First-principles data

Crystal & System & Theory & Remark & E(host + gas) − E(host) − E(free gas) at the most stable site (median of 5 cells) [eV] & Solution energy E_sol including ZPE at the lowest-energy site (vs. the free gas, negative = bound, median of 5 cells) [eV] \\
\hline
organosilicate glass (SiCOH) with two methyl groups to three Si (modelled as Si27C18O45H54) & one Xe atom & r2SCAN+rVV10 & not checked against measurements; the glass is a bond-switching model & -0.22 & -0.21 \\